Q: What does HISS give for the (11-20) surface of HgAsP (P3m1) (5.2 Å film)?
A: The electron affinity χ is 3.7 eV.

Q: What does PBEsol give for a Zn_Ag center in intermetallic BaAg₂ (Cmmm, No. 65) (substitution level 1/16)?
A: The cell length a is 4.778 Å, the cell length b is 8.279 Å, the lattice constant c is 4.279 Å, the average distance from the dopant site to its 3 nearest neighbors is 2.658 Å and the volume change per atom is -0.443 %.